Simulation summary

With DFT (PBEsol), we obtain for Ti substituting for Hf in HfZrCr4 in F-43m (1 in 4) an average DOS within approximately ±0.4 eV of the Fermi level of 0.786 states/eV per atom. With DFT (PBEsol), we obtain for YNiCu in Pmma, #51 an average DOS within approximately ±0.2 eV of the Fermi level of 0.654 states/eV per atom. With MACE-MPA-0 (machine-learned potential), we obtain for NiPtBi$_{3}$ in P2$_{1}$/m, #11 a Debye temperature from elastic wave velocities of 148.2 K. Calculations on the (10$\bar{1}$0) facet of La$_{3}$PdSn$_{3}$Ge$_{2}$ in P$\bar{6}$2m, #189 (slab thickness = 13.2 Å) with BEEF-vdW (remark: doubtful: the cells may differ in a second way, such as a distortion that only some of them made, so their differences needn't come from the stated change) yield an average DOS within approximately ±0.2 eV of the Fermi level of 0.500 states/eV per atom. Calculations on the (110) facet of PtZnIn in F$\bar{4}$3m, #216 (slab thickness = 6.5 Å) with PET-OMAD-S (machine-learned potential) yield a surface energy of 1.0 J m⁻². Calculations on a Re substitutional (RePd) in fcc Pd (with 12.5% rhenium) with hybrid DFT (HSE06) yield an average DOS within approximately ±0.4 eV of the Fermi level of 0.738 states/eV per atom, a spin polarisation near the Fermi level of 13.15 % and a largest single-site spin moment (m$_{max}$) of 1.826 Bohr magnetons. With r2SCAN+SOC, we obtain for WIr$_{2}$Ga in P4/mmm, #123 (remark: doubtful: it includes the strain energy of another functional's geometry) an E$_{form}$ of -0.4 eV/atom. Calculations on the (010) facet of Rb$_{4}$NiO$_{4}$ in C2/m, #12 (slab thickness = 6.3 Å) with HISS yield a magnetic moment of 0.2 μ_B/atom. With DFT (PBEsol), we obtain for a neutral Hf vacancy (14-fold site) in Hf6PtIn2 in P-62m (27-atom cell, from the pure elements) an energy of formation of 2.8 eV. Calculations on a neutral O vacancy (VO) in MgH$_{4}$O$_{2}$At$_{2}$ in C2/m, #12 (36 atoms/cell) with hybrid DFT (HSE06) yield an average outward relaxation of the first-neighbor shell around the defect of -0.610 Å and a greatest distance moved by any host atom of 0.626 Å. Calculations on a neutral Pt vacancy (VPt) (site 5 of 5) in Pt$_{12}$AgZn$_{3}$ in P4/mmm, #123 (pure-element reservoirs, 32-atom supercell) with DFT (r2SCAN) yield an energy of formation of 1.1 eV. Calculations on ordered Ta$_{0.5}$Nb$_{0.5}$S$_{2}$ in I4$_{1}$md, #109 with PET-OMAD-S (machine-learned potential) (remark: doubtful: the cell is unstable against strain in DFT) yield a compression modulus of 115 GPa. With DFT (r2SCAN), we obtain for the (0001) facet of Fe$_{2}$Co$_{3}$ in R$\bar{3}$m, #166 (slab thickness = 4.0 Å) a magnetic moment of 2.4 μ_B/atom. With hybrid DFT (HSE06), we obtain for the (110) facet of Lu$_{2}$Zr$_{2}$O$_{7}$ in C2/m, #12 (slab thickness = 10.9 Å) a mean nearest-neighbour distance of 1.999 Å, a distance between the top and bottom atomic planes of the slab of 9.995 Å and a minimum atomic pair distance r$_{min}$ of 1.928 Å. With MACE-MPA-0 (machine-learned potential), we obtain for the (110) facet of ordered GaAs$_{0.5}$Sb$_{0.5}$ in I$\bar{4}$2d, #122 (slab thickness = 4.2 Å) a surface energy of 0.4 J m⁻². Calculations on ordered InAs$_{0.4}$Sb$_{0.6}$ in R$\bar{3}$m, #166 with hybrid DFT (HSE06) (remark: doubtful: it includes the strain energy of another functional's geometry) yield an E$_{form}$ of 0.0 eV/atom. With DFT (r2SCAN), we obtain for a Li dopant on a Pd site (LiPd) in MgPtPd$_{2}$ in P4/mmm, #123 (1 in every 16 substituted) a cell parameter a of 3.937 Å, a c lattice constant of 3.902 Å, an average nearest-neighbor distance at the 12-coordinate dopant site of 2.754 Å and a change in average atomic volume of -0.408 %. Calculations on a Mo dopant on a Cu site (MoCu) in stannite Cu$_{2}$HgSnSe$_{4}$ (1 in every 8 substituted) with hybrid DFT (HSE06) (remark: doubtful: it includes the strain energy of another functional's geometry) yield an energy of substitution of 2.8 eV. Calculations on the (110) surface of Ti3CrRu4 in P4/mmm (10.7 Å film) with DFT (r2SCAN) yield a magnetic moment of 0.3 μ_B/atom. With rMS-RPBEl, we obtain for ZrRuSi in Cc, #9 an average DOS within approximately ±0.4 eV of the Fermi level of 0.395 states/eV per atom. Calculations on BaLa$_{2}$Co in P$\bar{3}$m1, #164 with DFT (LDA) yield a theoretical E$_{gap}$ of 0.0 eV. With hybrid DFT (HSE06), we obtain for the (101) facet of Y$_{5}$AuCu$_{4}$ in P4/mmm, #123 (slab thickness = 10.2 Å) an electron work function of 3.4 eV. With DFT (r2SCAN), we obtain for the (110) surface of HfIrSn in F-43m (6.7 Å film) an electron work function of 4.2 eV. With CHGNet 0.3.0+D3(BJ) (machine-learned potential), we obtain for Hf4ZrSe10 in C2/m an atomic volume of 24 A^3/atom.